When electrons in the conduction band of Ag₂GeSeS₂ (No. 36) is calculated with HSE06 + spin-orbit coupling, the maximum PF/τ at 300 K is 1.7 ×10¹⁰ W/(m K² s), the maximum PF/τ at 600 K is 4.5 ×10¹⁰ W/(m K² s) and the maximum PF/τ at 900 K is 7.8 ×10¹⁰ W/(m K² s).
When holes in ordered Mg₀.₂₅Cd₀.₇₅Te (No. 38) is calculated with r2SCAN + spin-orbit coupling, the maximum PF/τ at 300 K is 6.4 ×10¹⁰ W/(m K² s), the maximum PF/τ at 600 K is 18 ×10¹⁰ W/(m K² s) and the maximum PF/τ at 900 K is 30 ×10¹⁰ W/(m K² s).
When electrons in the conduction band of ZnV₂O₂F₈ (No. 2) is calculated with HSE06 + spin-orbit coupling (remark: The electrons are so heavy that they may hop rather than move in bands, which the calculation assumes), the maximum PF/τ at 300 K is 8.1 ×10¹⁰ W/(m K² s), the maximum PF/τ at 600 K is 6.9 ×10¹⁰ W/(m K² s) and the maximum PF/τ at 900 K is 5.2 ×10¹⁰ W/(m K² s).
We ran r2SCAN + spin-orbit coupling on electrons in the conduction band of Li₃NbO₄ (No. 31) (remark: The electrons are so heavy that they may hop rather than move in bands, which the calculation assumes) and found that its maximum PF/τ at 300 K is 9.8 ×10¹⁰ W/(m K² s), its maximum PF/τ at 600 K is 13 ×10¹⁰ W/(m K² s) and its maximum PF/τ at 900 K is 11 ×10¹⁰ W/(m K² s).